DFT results

When an O atom (bonded to 3 In and 1 Zn; 2.90 Å from the defect) at interstitial H (charge -1; as a hydroxyl; nearest metals Zn at 2.4 Å, Zn at 2.4 Å, Zn at 2.6 Å, In at 2.6 Å and In at 2.7 Å) in a-InGaZnO (In:Ga:Zn = 3:1:2) is calculated with r2SCAN (remark: such values missed their lab check; a learned potential made the glass; it may ionize in a larger cell; metals trap two of the electrons, and in HSE06 such forms are almost never as stable as charge +1), the quadrupole coupling C_Q of ¹⁷O is -0.85 MHz and the field-gradient asymmetry η is 0.49. We ran r²SCAN on HSE06 geometries on a missing Si atom complexed with F in an interstitial position (v_Si–F_i) in 4H-SiC (4H polytype, charge 0, spin 3/2, on the hexagonal site of Si, about Cs symmetry, nucleus: C with 4 Si at 1.87 to 1.90 Å, 2.87 Å from the atom with the most spin, mean of 2 alike) (remark: a state with opposed spins is lower; not HSE06's ground state; in a test radical the isotropic part was over 25% off the all-electron value) and found that its isotropic ¹³C hyperfine coupling a is 8.08 MHz and its axial ¹³C hyperfine coupling b (A∥ = a + 2b) is 1.56 MHz. When the etch step *IrF5 + *F → IrF6(g) (the Ir is an adatom, and takes F from the terrace) on (111) surface of iridium carrying 3.9 F per nm² on the terrace (surface area of 1.02 nm² per cell) is calculated with r²SCAN+rVV10 (remark: not checked against measurements), the reaction energy (to the adsorbed product in its lowest form found) is 0.40 eV. We ran PBEsol on the surface vacancy on fcc Al(311) (ideal unreconstructed surface, larger cell, N_sites = 132) (remark: not checked against measurements) and found that its formation energy (against the bulk) is 0.28 eV.